Simulation summary

CsPbI3 (I4/mcm), +3.6% uniaxial strain along [100], other dimensions held / PBE+D3 / calculated smallest direct gap: 1.519 eV